Simulation summary

## monoclinic HfO₂ (space group #14), oxygen vacancy paired with carbon incorporated on the oxygen sublattice, charge +1, spin 1/2, on the O site with 4 Hf at a mean 2.20 Å and the O site with 3 Hf at a mean 2.08 Å, about C1 symmetry, nucleus: Hf with 6 O at 2.05 to 2.28 Å and 1 C at 2.37 Å, 2.37 Å from the atom with the most spin
HSE06 results
remark: this charge is never the stable one; the isotropic part lacks core polarization
A_iso(¹⁷⁷Hf): 29.0 MHz
axial hyperfine constant b of hafnium-177 with A∥ = a + 2b: 5.60 MHz